## La2SeSTe4 (Amm2), freestanding sheet, 1-layer slab
r²SCAN+D3(BJ) results
avg. NN distance r_NN: 2.996 Å
geometric thickness (center to center of the outermost atoms): 8.966 Å
lattice parameter a: 4.298 Å